First-principles data

We ran r²SCAN+SOC on a neutral Se vacancy (3-fold site) in In5Se8 (I-4m2) (26-atom cell) (remark: doubtful: the average over energy may be far from the value at the Fermi level itself, and can even change the other way) and found that its DOS near E_F (about ±0.4 eV) is 0.111 states/eV per atom. We ran r2SCAN meta-GGA on Pd2Ga2Cd (P-3m1) and found that its DOS near E_F (about ±0.4 eV) is 0.371 states/eV per atom. We ran r2SCAN meta-GGA on an Au_Pd center in B20 AlPd (substituted fraction x = 1/16) and found that its DOS near E_F (about ±0.4 eV) is 0.206 states/eV per atom. We ran HISS on PPt4Se31Sn8Ta4 (P3m1) and found that its DOS near E_F (about ±0.4 eV) is 0.189 states/eV per atom. We ran DFT (PBEsol) on a V_Co⁰ center (next to 6 Al and 2 Ga) in intermetallic Co6GaAl5 (Cmmm) (36-atom host supercell) (remark: doubtful: the average over energy may be far from the value at the Fermi level itself, and can even change the other way) and found that its DOS near E_F (about ±0.4 eV) is 0.463 states/eV per atom. We ran r²SCAN+D3(BJ) on tantalum tungsten selenide (TaW3Se8) (Pmm2) and found that its DOS near E_F (about ±0.4 eV) is 0.258 states/eV per atom. We ran r2SCAN meta-GGA on a Co_Al center in G-phase Al12Mn (doped with 4.17% cobalt) and found that its DOS near E_F (about ±0.4 eV) is 0.431 states/eV per atom. When an Al_Co center in intermetallic Co2NiAg (I4/mmm) (substituted fraction x = 1/18) is calculated with DFT (PBEsol), the DOS near E_F (about ±0.4 eV) is 1.249 states/eV per atom, the spin polarization around the Fermi energy is -72.15 %, the net spin magnetic moment per cell is 33.01 μB and the largest local magnetic moment (spin contribution) is 1.756 μB. We ran r²SCAN+SOC on a neutral Ta vacancy in Ta4AlGe (I422) (24-atom cell) and found that its DOS near E_F (about ±0.4 eV) is 0.535 states/eV per atom. When S6Se2Ta3W (Imm2) is calculated with DFT-LDA, the DOS near E_F (about ±0.4 eV) is 0.533 states/eV per atom. When Au substituting for Cu (site 3 of 4) in Pt3Cu4Al (R3m) (25% Au) is calculated with DFT-LDA, the DOS near E_F (about ±0.4 eV) is 0.611 states/eV per atom. We ran PBEsol+SOC on hafnium germanide (Hf3Ge2) (P4/mbm) and found that its DOS near E_F (about ±0.4 eV) is 0.680 states/eV per atom.